First-principles data

Rb2CuAgZn2Se4 in No. 12 by DFT-PBEsol => mean high-frequency relative permittivity 5.826, long-wavelength index of refraction (isotropic average) 2.414